Crystal  Space group  System  Method  Remark  Energy of substitution [eV]
Ca3Mg7Zn4  C2/m  In atom occupying a Mg lattice site (3-fold site), 1 of 21 replaced  SevenNet-0 (machine-learned potential)  -  -0.5
Ag3Cd3Mg2  P-6m2  Au atom occupying a Cd lattice site, 1 of 9 replaced  PET-OMAD-S (machine-learned potential)  -  -0.6
delafossite copper indium oxide  -  Pt atom occupying an In lattice site, 1 of 7 replaced  HSE06  doubtful: it includes the strain energy of another functional's geometry  4.6
CaS2Y  R-3m  Mg atom occupying a Ca lattice site, 1 of 7 replaced  PET-OMat-S (machine-learned potential)  -  1.9
AsGa5In2P6  P1  Pb atom occupying an In lattice site (next to 2 As and 2 P), 1 of 4 replaced  r²SCAN  -  1.8
rutile germanium(IV) oxide  P42/mnm  Nb atom occupying a Ge lattice site, 1 of 8 replaced  PBEsol  -  -1.8
SbYZr  I4/mmm  Bi atom occupying a Sb lattice site, 1 of 10 replaced  r²SCAN  -  0.8
Al4CuNi3  Pmmm  Ga atom occupying an Al lattice site (next to 8 Ni), 1 of 16 replaced  r²SCAN  -  0.6
Al2Fe3Si3  P-1  Hg atom occupying an Al lattice site (15-fold site), 1 of 8 replaced  optB86b-vdW  doubtful: it includes the strain energy of another functional's geometry  2.3
CuGaHg2Te4  I-4  Mg atom occupying a Cu lattice site, 1 of 5 replaced  SOGGA  doubtful  -0.8
K2TlAsCl6  R3  Rb substituting for K (site 1 of 2), 1 in 6  WC  doubtful: it includes the strain energy of another functional's geometry  0.0
Sc6Al2O  Fm-3m  Se substituting for O, 1 in 4  LDA  doubtful: it includes the strain energy of another functional's geometry  5.6